| crystal | symmetry | system | functional | remark | result | observed |
|---|---|---|---|---|---|---|
| kieserite-type MgH2SeO5 | C2/c | Te substituting for Se, 1 in 4 | DFT (PBE) | doubtful | substitution energy -0.15 eV | - |
| CuAu-ordered Ga<sub>2</sub>AsSb | #115 | neutral vacancy on the Ga sublattice, pure-element reservoirs, 32-atom supercell | r2SCAN meta-GGA | - | defect formation enthalpy ΔH<sub>f</sub> 2.64 eV | - |
| Al<sub>8</sub>SbAs<sub>5</sub>Bi<sub>2</sub> | #121 | - | mBJ | - | electron band mass 0.14 m_0 | - |
| ZrNbC2 | P4/mmm | - | DFT (PBE) | - | unit-cell parameter a 3.248 Å; unit cell dimension c 4.585 Å | - |
| TaWMoP3 | P3m1 | - | PET-OMat-S (machine-learned potential) | without LO-TO splitting | highest phonon wavenumber at q = 0 (without LO–TO splitting) 430 cm-1 | - |
| AuGaAl (110) | #216 | t<sub>film</sub> = 8.6 Å | DFT (PBE) | - | surface energy per unit area 0.89 J m-2 | - |
| TiS | P-6m2 | (11-20) surface, 9.6 Å film | DFT (PBE) | - | WF 3.53 eV | - |
| Al4PAs3 | R3m | O substituting for P, 1 in 4 | r2SCAN meta-GGA | - | unit-cell parameter a 3.986 Å; unit cell dimension c 38.42 Å; mean dopant-site bond length (CN = 4) 2.274 Å; ΔV<sub>atom</sub>/V<sub>atom</sub> -1.974 % | - |
| CoNi2Si6 | P-3m1 | - | revPBE | doubtful: it includes the strain energy of another functional's geometry | formation energy -0.35 eV atom⁻¹ | - |
| YPb2VO6 | Amm2 | - | DFT (PBEsol) | - | electron band mass 1.16 m_0 | - |
| α-Ga<sub>2</sub>O<sub>3</sub> (0001) | - | t<sub>film</sub> = 9.0 Å | HSE06@PBE | - | E<sub>vac</sub> − E<sub>CBM</sub> 3.45 eV | Ga2O3 (C2/m): electron affinity = 4 eV |
| MnS | #119 | neutral vacancy on the S sublattice, +2% biaxial (001) strain, 32-atom supercell, Mn-rich conditions | MACE-MPA-0 (machine-learned potential) | doubtful: it relaxed to a cell whose proportions differ from the given one's by over 8% | defect formation enthalpy ΔH<sub>f</sub> 2.80 eV | - |
| ilmenite-type LiNbO3 | R-3 | (0001) surface, 18.9 Å film | PW91 | doubtful: it includes the strain energy of another functional's geometry | surface energy per unit area 0.40 J m-2 | - |
| Ag (311) | - | t<sub>film</sub> = 12.5 Å | DFT (PBE) | - | DOS within ~0.2 eV of E<sub>F</sub> 0.263 states/eV per atom | - |
| SnPtS<sub>4</sub> | #10 | - | MACE-MPA-0+D3(BJ) (machine-learned potential) | without LO-TO splitting | highest phonon wavenumber at q = 0 (without LO–TO splitting) 330 cm-1 | - |
| costibite CoSbS | Pmn21 | (100) surface, 7.2 Å film | DFT (PBEsol) | - | surface energy per unit area 1.27 J m-2 | - |
| β-Ge<sub>3</sub>N<sub>4</sub> (0001) | #176 | t<sub>film</sub> = 7.7 Å | DFT (PBE) | doubtful: it includes the strain energy of another functional's geometry | surface energy per unit area 1.93 J m-2 | - |
| Mn3Sn | P63/mmc | - | MACE-MPA-0 (machine-learned potential) | - | volume 13.9 A^3/atom | - |
| LiSr<sub>2</sub>Ge<sub>3</sub> (010) | #58 | t<sub>film</sub> = 17.6 Å | DFT (PBE) | doubtful: it includes the strain energy of another functional's geometry | surface energy per unit area 0.42 J m-2 | - |
| ScSb<sub>3</sub>Se<sub>4</sub>Te<sub>2</sub> | #8 | neutral vacancy on the Sb sublattice (site 2 of 3), pure-element reservoirs, 30-atom supercell | MACE-MPA-0+D3(BJ) (machine-learned potential) | - | defect formation enthalpy ΔH<sub>f</sub> 1.28 eV | - |
| B2Te5 | I4/m | neutral Cu interstitial, 28-atom cell | DFT-LDA | - | computed widest DOS gap near the Fermi level E<sub>F</sub> 0.352 eV; computed HOMO-LUMO energy gap ΔE<sub>HL</sub> 0.000 eV | - |
| L10 FePd (110) | - | t<sub>film</sub> = 15.3 Å | MEAM (force field) | - | surface energy per unit area 2.06 J m-2 | - |
| KNa<sub>3</sub>In<sub>2</sub>Al<sub>2</sub> | #115 | Sn-on-In substitution (site 2 of 2), 1 out of 8 | DFT (PBEsol) | - | unit-cell parameter a 5.131 Å; unit cell dimension c 7.325 Å; mean dopant-site bond length (CN = 8) 3.232 Å; ΔV<sub>atom</sub>/V<sub>atom</sub> 0.252 % | - |
| Sn3GeO8 | C2/m | - | DFT (PBEsol) | - | formation energy -1.75 eV atom⁻¹ | - |
| Sn<sub>2</sub>S<sub>3</sub>Se | #31 | atomically thin sheet, layer count 1 | PBE+D3(BJ) | - | formation energy -0.40 eV atom⁻¹ | - |
| zincblende CuCl (110) | - | t<sub>film</sub> = 7.5 Å | DFT-LDA | - | E<sub>vac</sub> − E<sub>CBM</sub> 4.05 eV | - |
| Sc<sub>6</sub>AlInN<sub>8</sub> | #3 | - | PET-OMAD-S (machine-learned potential) | - | volume 11.0 A^3/atom | - |
| Li4GeS2O2 | Cmcm | - | DFT (PBE) | doubtful | electron band mass 0.75 m_0 | - |
| AlBN2 | P-4m2 | neutral Al vacancy, 64-atom cell, from the pure elements | WC | doubtful: it includes the strain energy of another functional's geometry | defect formation enthalpy ΔH<sub>f</sub> 7.03 eV | - |
| Cu<sub>2</sub>GaBSe<sub>4</sub> (100) | #82 | t<sub>film</sub> = 5.3 Å | DFT-LDA | - | IP 5.57 eV | - |
| GeAsSe | - | neutral As antisite on the Ge site (site 1 of 2) in a sheet, calculated in a cell of 24 atoms | PBE+D3(BJ) | - | largest atomic spin magnetic moment 0.196 μB | - |
| Hg<sub>2</sub>SSe (11-20) | #156 | t<sub>film</sub> = 6.5 Å | DFT (PBE) | - | IP 5.73 eV | - |